1. Al2CoIr [No. 123]: DFT (LDA) theoretical electronic band gap 0.00 eV
2. W4Se5Te3 [Cm], +1.5% uniaxial strain along [001]: optB88-vdW theoretical electronic band gap 0.74 eV
3. AlBN2 [No. 156]: DFT (LDA) theoretical electronic band gap 1.56 eV
4. MoSTe [R3m]: GW (G0W0 from PBE) theoretical electronic band gap 0.66 eV
5. Cu2CaSrS4 [No. 123]: DFT-PBE theoretical electronic band gap 0.00 eV
6. InPdAu2 [No. 123], -1% biaxial strain parallel to (001): PW91 theoretical electronic band gap 0.00 eV
7. Ge2Sc2Te5 [No. 164]: hybrid DFT (HSE06) theoretical electronic band gap 1.11 eV
8. CuPt-ordered InGaP2 [R3m]: SCAN theoretical electronic band gap 1.02 eV; vs observed: band gap 1.85 eV (CuPt-ordered, 298 K, ordered alloy, smallest gap observed)